Compound & Case & Theory & Remark & Result \\
\hline
near-interfacial V_O in an amorphous HfO₂/InGa₃Zn₂O₈ bilayer, both layers amorphous & 1.0 Å into the amorphous HfO2 from interface 1, at a site bonded to 3 Hf & HISS & one site in one model; one charge is only metastable; the same calculation in HSE06 missed its lab check & transition level above valence band of amorphous InGa3Zn2O8 (+1/0) 4.61 eV \\
near-interfacial V_O in an amorphous Al₂O₃/InGa₃Zn₂O₈ bilayer, both layers amorphous & 2.4 Å into the amorphous InGa3Zn2O8 from interface 1, at a site bonded to 2 Ga + 2 Zn & HSE06 hybrid DFT & one site in one model; a metastable level; the glass itself may hold the carrier; includes a wider rearrangement of the stack; not converged with the cell's size; this method missed its lab check & transition level above valence band of amorphous InGa3Zn2O8 (+1/0) 2.36 eV; transition level below conduction band of amorphous InGa3Zn2O8 (+1/0) 0.50 eV; transition level above valence band of amorphous Al2O3 (+1/0) 2.11 eV; transition level below conduction band of amorphous Al2O3 (+1/0) 3.32 eV \\